Computed values

According to r2SCAN+rVV10, the reaction Hf-O + H2S → Hf-SH + H-O of one molecule with one Hf-O bond in HfSiO4 (amorphous) (in the pre-reactive complex formed at one typical 2.02 Å bond, where the Hf to be attacked has 6 O neighbours in the host and the leaving O binds 3 Hf at 113° and 147° to that bond) (remark: a learned potential made the glass; other bonds change too) has an atoms-in-molecules (AIM) charge on the Hf undergoing attack of 2.64 e, a Bader charge of the leaving oxygen of -1.32 e, a net atomic charge of the molecule's S from Bader analysis of 0.06 e and a Bader effective charge of the H atom that undergoes transfer of 0.02 e.